RPBE//rev-vdW-DF2 run on the reaction SiI3N(C(CH3)(NCH(CH3)2))(CH(CH3)2)* → SiI2N(C(CH3)(NCH(CH3)2))(CH(CH3)2)* + I* on Ni-terminated δ-Ni2Si(100) (axes b < a < c) (remark: a lower, chelated state may have been missed; further bonds break past the saddle; the reactant is unbound in this method, so this means little) finished: activation barrier relative to the adsorbed reactant = 0.12 eV
r²SCAN run on B substituting for Si at the coincidence interface of C54 TiSi2(001) with Ti-terminated TiN(111), substituting for Si 2.1 Å from the interface plane, one solute atom per 1.38 nm², matched at 7:19 surface cells, rotated by 4.2°, TiN strained by -3.1% and -3.6%, with a the shortest axis and c the longest (remark: not checked against measurements; an idealized interface, with no sites tried inside the TiN; the host has moments that may be an artifact; the interface was relaxed in a higher electronic state; the solute relaxes over 1 Å off that site) finished: energy of the segregated solute minus that of the solute on a substitutional site in bulk TiSi2 = -0.78 eV